First-principles data

| Crystal | Functional | Result |
|---|---|---|
| ML SnSe2/PdBi2 interface | r2SCAN+rVV10 | unrelaxed work of separation W_sep 0.534 J/m2; vertical distance between the monolayer and the surface 2.91 Å; work function Φ of the contact 3.75 eV; shift of the vacuum level caused by the 2D overlayer 1.35 eV |
| InP (110)–Nb interface | r2SCAN | γ_int -0.336 J/m2 |